SevenNet-0+D3(BJ) (machine-learned potential) gives Ta2Pt3Se8 [Pbam, #55] (-2% equibiaxial strain in (001)) an energy relative to the unstrained cell of 5.076 meV/atom and a mean in-plane stress, positive in tension of -2.018 GPa. PET-OMat-S (machine-learned potential) predicts that TiWO5 [Pmn21] (+1.6% biaxial strain in the (001) plane, other dimensions held) has an energy relative to the unstrained cell of 7.626 meV/atom and a mean in-plane stress, positive in tension of 5.230 GPa. DFT-PBEsol gives AlGaInSb3 [Imm2, #44] (-2% equibiaxial strain in (100)) an energy relative to the unstrained cell of 7.764 meV/atom and a mean in-plane stress, positive in tension of -2.049 GPa. MACE-MPA-0 (machine-learned potential) gives AlIn2AsSb2 [P3m1, #156] (+1.6% equibiaxial strain in (0001)) an energy relative to the unstrained cell of 4.439 meV/atom and a mean in-plane stress, positive in tension of 1.386 GPa. PET-OMat-S+D3(BJ) (machine-learned potential) gives Zn2MgO3 [P3m1, #156] (-3% equibiaxial strain in (10-10)) an energy relative to the unstrained cell of 11.57 meV/atom and a mean in-plane stress, positive in tension of -4.993 GPa. SevenNet-0 (machine-learned potential) predicts that SnZrGe4Si2O16 [Cm, #8] (uniaxial strain ∥ [001]: -0.8%) has an energy relative to the unstrained cell of 0.543 meV/atom and a uniaxial stress, positive in tension of -2.176 GPa. PET-OMAD-S (machine-learned potential) gives AlGa2InSb4 [Pmm2, #25] (-0.8% equibiaxial strain in (001)) an energy relative to the unstrained cell of 0.805 meV/atom and a mean in-plane stress, positive in tension of -0.533 GPa. DFT-PBE gives NbZrHfN3 [P3m1, #156] (uniaxial strain ∥ [0001]: +4.5%) (remark: doubtful) an energy relative to the unstrained cell of 21.62 meV/atom. DFT-PBEsol predicts that chalcopyrite InAgS2 (-3% equibiaxial strain in (110)) has an energy relative to the unstrained cell of 11.56 meV/atom and a mean in-plane stress, positive in tension of -2.555 GPa. PET-OMat-S (machine-learned potential) gives Cr3MoO8 [P2/m, #10] (uniaxial strain ∥ [001]: -2.4%) an energy relative to the unstrained cell of 2.068 meV/atom and a uniaxial stress, positive in tension of -2.643 GPa. PET-OMat-S (machine-learned potential) gives SnCdCu2 [P-6m2, #187] (+2.4% equibiaxial strain in (11-20)) an energy relative to the unstrained cell of 2.543 meV/atom and a mean in-plane stress, positive in tension of 0.853 GPa. SevenNet-l3i5 (machine-learned potential) predicts that GaCuS2 [R-3m, #166] (-3% equibiaxial strain in (0001)) has an energy relative to the unstrained cell of 14.26 meV/atom and a mean in-plane stress, positive in tension of -4.940 GPa. SCAN gives ZnCdO2 [P3m1, #156] ((0001) plane strained biaxially by -1.5%, remaining dimensions unchanged) an energy relative to the unstrained cell of 5.700 meV/atom and a mean in-plane stress, positive in tension of -3.984 GPa. DFT (LDA) gives SnCaNa2O4 [C2/m, #12] (-0.8% equibiaxial strain in (010)) (remark: doubtful: it includes the strain energy of another functional's geometry) an energy relative to the unstrained cell of -2.596 meV/atom. DFT-PBE gives TaNbV2O10 [Amm2] (+3% biaxial strain in the (001) plane, other dimensions held) an energy relative to the unstrained cell of 15.10 meV/atom and a mean in-plane stress, positive in tension of 5.249 GPa. DFT-PBE gives VTaN2 [Imm2, #44] (uniaxial strain ∥ [010]: -4.5%) an energy relative to the unstrained cell of 53.37 meV/atom and a uniaxial stress, positive in tension of -39.00 GPa. non-SCC DFTB (tight binding) predicts that C2Si [P3m1, #156] ((0001) plane strained biaxially by -3.6%, remaining dimensions unchanged) has an energy relative to the unstrained cell of 54.22 meV/atom and a mean in-plane stress, positive in tension of -28.56 GPa. PET-OMat-S (machine-learned potential) predicts that CoWP [Pnma] (+1% uniaxial strain along [010]) has an energy relative to the unstrained cell of 0.778 meV/atom and a uniaxial stress, positive in tension of 2.044 GPa. SevenNet-l3i5 (machine-learned potential) predicts that wurtzite CdS [P63mc] (-2.4% uniaxial strain along [11-20]) has an energy relative to the unstrained cell of 2.043 meV/atom and a uniaxial stress, positive in tension of -1.034 GPa. PET-MAD-S 1.6 (machine-learned potential) predicts that calcite-type ZnCO3 (uniaxial strain ∥ [1-100]: +1%) has an energy relative to the unstrained cell of 0.508 meV/atom and a uniaxial stress, positive in tension of 1.770 GPa. PET-OMat-S (machine-learned potential) gives cubic K2SiF6 [Fm-3m, #225] (+1.6% strain along [001], no Poisson relaxation) an energy relative to the unstrained cell of 0.376 meV/atom and a uniaxial stress, positive in tension of 0.478 GPa. PET-OMAD-S (machine-learned potential) gives SnGe4SSe4 [C2/m, #12] (+1.5% equibiaxial strain in (001)) an energy relative to the unstrained cell of 3.029 meV/atom and a mean in-plane stress, positive in tension of 1.464 GPa. rigid-ion Morse (force field) gives Fe2CoO4 [Fd-3m, #227] (+0.5% equibiaxial strain in (001)) an energy relative to the unstrained cell of 0.339 meV/atom and a mean in-plane stress, positive in tension of 1.041 GPa. EAM (force field) gives hexagonal close-packed Ru (+1.12% shear deformation between [0001] and [1-100]) an energy relative to the unstrained cell of 1.055 meV/atom and a shear stress of 2.225 GPa.